When interstitial H at the (101)[010] symmetric tilt grain boundary in θ-CuAl2 (1.08 solute atoms per nm²) is calculated with RPBE (remark: not checked against measurements; a lower structure of the clean boundary exists), the E_seg at the most stable site vs. the same site type in bulk CuAl2 (negative if bound) is -0.07 eV.